compound  symmetry  system  method  remark  result
tetragonal TiZnAl2  P4/mmm  -  r2SCAN with the coupling to phonons  -  electronic heat capacity coefficient γel (r2SCAN functional) 3.23 mJ/(mol K²)
trigonal Rb2CaMg(BO3)2  P-3m1  -  HSE06  without LO-TO splitting  ω_max(Γ) 1175 cm-1
tetragonal Li2HgSnTe4  I-42m  -  strained cells' stresses (r2SCAN+rVV10)  -  longitudinal modulus M passed to AMSET 43 GPa
tetragonal YSeS  P4/nmm  -  PBEsol  -  D_calc 5.39 g/cm3; DOS(EF) 0.16 per eV per atom
tetragonal ZrBeAs  P4/nmm  -  r2SCAN  -  D_calc 6.21 g/cm3; cohesive energy 4.61 eV/atom; DOS(EF) 0.422 per eV per atom
monoclinic LiSbF4  P2_1  -  PBEsol  -  maximum longitudinal piezoelectric constant e33 1.07 C/m²; maximum electromechanical coupling coefficient k_t² 28.8 %; max. thickness-shear k² 17.6 %; maximum e31,f 0.51 C/m²; highest thin-film figure of merit for energy harvesting (e31,f²/ε) 3.1 GPa
hexagonal AcI3  P6_3/m  -  r2SCAN+rVV10  -  cell volume per atom 42 A^3/atom
tetragonal CaInSe2  P4/nmm  wavelength: 633, thickness: 10  PBEsol, for the best-conducting or the mean polarisation  -  lowest plasmon resonance energy (max-conductivity or avg. polarization) 1.59 eV; threshold energy for interband transitions to give ε″ = 1 (most conductive or averaged polarisation) 1.73 eV